Simulation summary

Q: What does LAK on r2SCAN geometries give for S-doped In2O3 (Ia-3, 4.17% of O sites substituted, 1.9×10²¹ cm⁻³) (periodic dopants in the neutral charge state, lattice vectors of the r2SCAN-relaxed undoped host, spin-orbit effects omitted) (remark: not checked against measurements)?
A: The number of mobile carriers per dopant in the bands of the host is 0.00.

Task: estimate the DD-PBE0 on HSE06 geometries result for a nitrogen vacancy defect adjacent to a lithium substitutional on aluminum in AlN (aluminum nitride) (spin-1/2 center with charge -2, near-Cs symmetry).
Answer: total spin population on the Al atoms 0.70 electrons, total spin population on the Li atoms 0.02 electrons and total spin population on the N atoms 0.28 electrons

Q: What does r2SCAN meta-GGA give for Ru_Cu at the (211) twin boundary in θ-CuAl2 (solute swapped for a Cu atom 0.5 Å from the plane of the boundary, one per 0.74 nm² of boundary area) (remark: not checked against measurements)?
A: The segregation energy relative to a substitutional site in bulk CuAl2 (negative = favorable segregation) is -0.23 eV.

Task: estimate the PBEsol on HSE06 geometries result for a lanthanum substitutional on hafnium adjacent to a carbon substitutional on oxygen in m-hafnium oxide (charge -2, spin 1/2, on the O site with 4 Hf at a mean 2.20 Å, about C1 symmetry, nucleus: Hf with 6 O at 2.09 to 2.26 Å and 1 C at 2.20 Å, 2.2 Å from the atom with the most spin).
Answer: integrated spin magnetization in the atom's Voronoi volume 0.017 electrons

Q: What does r2SCAN meta-GGA give for a ruthenium substitutional on silicon in ZrSi2 (zirconium disilicide) (#63) (most favorable crystallographically distinct site, rich conditions limited only by the pure elements or spontaneous vacancies, no other intermetallics or compounds included) (remark: not checked against measurements)?
A: The solution energy of Ru under Zr-rich conditions, relative to bulk Ru is -0.11 eV and the solution energy of Ru under Si-rich conditions, relative to bulk Ru is 0.68 eV.

Task: estimate the transition-state theory with Eckart tunneling on ωB97M-V//ωB97X-D3(BJ) result for the reaction of MoO2F2 with H2O2 to form MoO2(OOH)F and HF in the gas phase (remark: this method missed its lab check on rates).
Answer: log10 of the bimolecular rate constant in cm³/(molecule·s) at 100 °C (high-pressure limit) -18.6, log10 of the bimolecular rate constant in cm³/(molecule·s) at 200 °C (high-pressure limit) -17.8, log10 of the bimolecular rate constant in cm³/(molecule·s) at 300 °C (high-pressure limit) -17.2 and log10 of the bimolecular rate constant in cm³/(molecule·s) at 400 °C (high-pressure limit) -16.7

Q: What does LAK on r2SCAN geometries give for an H atom (neighbours Ga at 1.73 Å (which has 4 O), Zn at 1.82 Å (3 O); nearest O at 2.55 and 2.92 Å) at an O vacancy holding one H (charge +1; as H on metal; the missing O was bonded to 2 Ga and 1 Zn; nearest metals Zn at 1.9 Å, Ga at 2.0 Å, Ga at 2.4 Å, Zn at 3.2 Å and Ga at 3.3 Å) in amorphous Ga-Zn oxide (Ga:Zn = 1:2) (remark: such values missed their lab check, which had only other elements; a learned potential made the glass; the sign means little, as η is near 1)?
A: The quadrupolar coupling C_Q(²H) is 0.038 MHz and the asymmetry η_Q of the quadrupole coupling tensor is 0.95.

Task: estimate the DD-r2SCAN + one-dimensional multiphonon theory with HSE06 coupling result for indium at a substitutional site adjacent to indium at a substitutional site in Ge (germanium) (total magnetic moment 1 μB for q = -1 and 0 μB for q = -2) (remark: the pair isn't bound at some charges; such values missed their lab check badly, and real capture can be far faster).
Answer: direct MPE electron capture cross section at 300 K (initial charge -1) 4.9e-17 cm²

Q: What does r2SCAN meta-GGA give for a chromium substitutional on molybdenum in Mo2C (dimolybdenum carbide) (#60) (chemical potentials bounded by the elemental phases or spontaneous vacancy formation, competing compounds not considered) (remark: not checked against measurements)?
A: The solution energy of Cr under Mo-rich conditions, relative to bulk Cr is 0.41 eV and the solution energy of Cr under C-rich conditions, relative to bulk Cr is 0.15 eV.

Task: estimate the detailed balance with unit sticking on r2SCAN+rVV10//rev-vdW-DF2 result for NO* on Ir(100) (remark: the same calculation in rev-vdW-DF2 missed its lab check on binding energies).
Answer: log₁₀ of the desorption rate coefficient in s⁻¹ at 200 °C -10.9, log₁₀ of the desorption rate coefficient in s⁻¹ at 300 °C -6.2 and log₁₀ of the desorption rate coefficient in s⁻¹ at 400 °C -2.8

Q: What does HSE06 on r2SCAN geometries give for a Ga atom (bonded to 5 O; 3.28 Å from the defect) at an O vacancy holding one H (charge -1; as H on metal; the missing O was bonded to 1 In and 3 Ga; nearest metals Ga at 1.8 Å, Ga at 2.0 Å, In at 2.5 Å, Ga at 2.5 Å and Ga at 3.1 Å) in amorphous 1:4:1 indium-gallium-zinc oxide (remark: such values missed their lab check; a learned potential made the glass; metals trap two of the electrons, and in HSE06 such forms are almost never as stable as charge +1)?
A: The gallium-71 quadrupolar coupling C_Q is 12.9 MHz.

Task: estimate the RPBE on rescaled r2SCAN geometries result for the V_Si–O complex in NiSi (nickel monosilicide) (#62) (remark: not checked against measurements).
Answer: base-10 logarithm of the number of vacancies per host atom needed to bind half of the oxygen atoms at 100 °C -12.7, base-10 logarithm of the number of vacancies per host atom needed to bind half of the oxygen atoms at 400 °C -7.1 and base-10 logarithm of the number of vacancies per host atom needed to bind half of the oxygen atoms at 800 °C -4.5

Q: What does HSE06 on r2SCAN geometries give for a Ga atom (bonded to 5 O at 1.90 to 2.04 Å) in a-InGaO (In:Ga = 1:5) (defect-free, melt-quenched sample 7) (remark: such values missed their lab check; a learned potential made the glass)?
A: The gallium-71 quadrupolar coupling C_Q is 22.9 MHz.

Q: What does r2SCAN + T-matrix and Boltzmann transport give for a vacancy on O's site in monoclinic ZrO2 (P21/c) (fourfold O site, neutral, averaged over directions) (remark: this method missed its lab check; the host's anharmonic force constants fit less well than usual; a lower structure may have been missed; this charge state may not be the stable one)?
A: The κ_L at 300 K with 1 × 10¹⁷ defects/cm³ is 10.8 W/m·K, the κ_ph (T = 300 K, n_def = 1 × 10¹⁸ cm⁻³) is 10.8 W/m·K, the κ_lat(300 K) at a defect concentration of 1×10¹⁹ cm⁻³ is 10.7 W/m·K, the lattice thermal conductivity at 300 K for a defect concentration of 1 × 10²⁰ cm⁻³ is 10.3 W/m·K and the κ_L at 300 K with 1 × 10²¹ defects/cm³ is 7.84 W/m·K.

Q: What does r2SCAN+rVV10 give for a single Zr adatom on monolayer MoSe2 (remark: this method missed its lab check on metal adatoms; one such structure, met by chance)?
A: The adsorption energy vs. the gas-phase atom in the incorporated or restructured geometry is -4.124 eV.

Task: estimate the DFT (PBEsol) result for Ta on Ga's site in zinc-blende GaAs (F-43m) (charge +2) (remark: from a small supercell, whose images affect the defect strongly).
Answer: distance between Ta and its 4 nearest As neighbours 2.48 Å and stretching force constant between tantalum and each of its 4 nearest arsenic atoms 10.0 eV/Å²

Q: What does r2SCAN+rVV10 give for a rearranged form of amorphous Si3N4 with F and NH, after adsorbing 3.4 HF per nm² (1.16 nm² cell) (remark: a rebuilt layer, which a real surface needn't reach; one patch of a glass that a learned potential made)?
A: The initial mean Bader charge of surface Si later bonded to 1 added F is 3.22 e, the mean atoms-in-molecules (AIM) Bader charge after the modification for surface Si having 1 added F in its coordination shell is 3.27 e, the avg. Si-N back bond length, surface before modification, intact bonds, surface Si with 1 added F is 1.718 Å and the final mean length of surviving Si–N back bonds at surface Si coordinated by 1 added F is 1.720 Å.

Q: What does PBEsol at r2SCAN's lattice give for a silicon substitutional on hafnium in ordered Hf0.5Zr0.5O2 (#7) (polar orthorhombic phase, Hf and Zr in alternate (001) planes, charge -1, C1 symmetry, local vibrational mode: the only one, mainly a stretch of O-Si) (remark: its lab check passed, but had no case like this)?
A: The harmonic frequency ω is 777 cm-1.

Q: What does B3LYP-D4/C-PCM with no outer waters give for aqueous [Ta(C6H5O)(OH)5]⁻ (octahedral, singlet, ligand bound by 1 phenolic O; ligand, in any protonation state: phenolate)?
A: The highest harmonic frequency is 3825 cm-1.

Q: What does r2SCAN meta-GGA give for heavily doped ZnTe (F-43m) with 3.12% substitution of Te by Br ([Br] = 5.6×10²⁰ cm⁻³) (ordered neutral dopants, r2SCAN+rVV10 lattice parameters of the pristine host, spin-orbit coupling neglected) (remark: not checked against measurements)?
A: The energy separation of the L valley from the lowest conduction band minimum in the undoped crystal is 0.355 eV and the doping-induced shift of the L valley relative to the conduction band edge is 0.169 eV.

Task: estimate the ωB97X-D3(BJ) result for the gas-phase ligand exchange Pt(MeCp)Me3 + BCl3 = Pt(MeCp)Me2Cl + BCl2CH3.
Answer: ΔS_r(T = 298 K, P = 1 bar) 11.9 J/(mol K)

Task: estimate the r2SCAN+rVV10 result for a free-standing (100) film of 6 cation layers cut from α-PbO2-type (Pbcn) GeO2 (indexed on a 4.3 × 5.3 × 4.8 Å cell, with 3 H2O taken up on each face per 25 Å² cell) (remark: not checked against measurements; some molecules are loosely bound and turn easily; sensitive to the arrangement of H).
Answer: average bond length of 3-fold coordinated O at the surface with the higher vacuum level 1.90 Å, average net Bader charge of O with 3 cation neighbors at the face with the higher E_vac -1.30 e, avg. bond length of OH bound to 1 cation (higher-E_vac face) 1.81 Å, average Bader charge of OH bonded to 1 cation on the surface with the higher vacuum level -0.65 e, average cation–OH bond length for OH coordinated to 2 cations on the higher-vacuum-level face 1.90 Å and ⟨q_Bader⟩ for OH coordinated by 2 cations on the higher-E_vac surface -0.63 e

Task: estimate the harmonic transition-state theory on rev-vdW-DF2 result for the reaction Al(CH3CH(CH2)CH3)2(dmap)* → Al(CH3CH(CH2)CH3)(dmap)* + CH3CH(CH2)CH3* on Al-terminated Ni2Al3(10-11) (dmap: 1-dimethylamino-2-propoxide) (remark: this method missed its lab check on barriers).
Answer: log₁₀ of the forward rate constant k_f (s⁻¹) at 200 °C 7.9, log₁₀ of the forward rate constant k_f (s⁻¹) at 300 °C 8.7, log₁₀ of the forward rate constant k_f (s⁻¹) at 400 °C 9.3, log10 of the reverse rate coefficient in s⁻¹ per surface site at 300 °C, for unit coverages of the reacting species 1.0 and log10 of the reactive sticking probability at 300 °C 0.0

Task: estimate the PW6B95-D3(BJ)//ωB97X-D3(BJ) result for the entrance-channel complex of the gas-phase RhCl(CO)2 + BBr3 → RhBr(CO)2 + BBr2Cl exchange reaction (spin multiplicity 1) (remark: not checked against measurements).
Answer: enthalpy at 298 K with respect to the infinitely separated reactants -71.2 kJ/mol